Task: estimate the r2SCAN meta-GGA result for an In atom (neighbours O at 2.10, 2.11, 2.28, 2.29 and 2.32 Å; H at 1.90 Å; nearest metal In at 3.00 Å; 1.9 Å from the defect) at an O vacancy holding one H (charge 0; as H on metal; the missing O was bonded to 2 In and 1 Zn; nearest metals In at 1.6 Å, Zn at 2.4 Å, In at 2.4 Å, Ga at 3.0 Å and In at 3.7 Å) in amorphous InGaZnO₄ with a low mass density of 4.75 g cm⁻³ (remark: a learned potential made the glass; it may ionize in a larger cell; this form is never the stable one in HSE06).
Answer: net s spin on the atom (in its PAW sphere) 0.024 electrons, net p spin on the atom (in its PAW sphere) 0.019 electrons and net d spin on the atom (in its PAW sphere) 0.008 electrons